At the PBEsol level, Lu substituting for Hf (site 1 of 2) in Hf2Ti2S5Se3 [P3m1] (1 in 8) (remark: doubtful: it includes the strain energy of another functional's geometry) shows a substitution energy of 0.21 eV.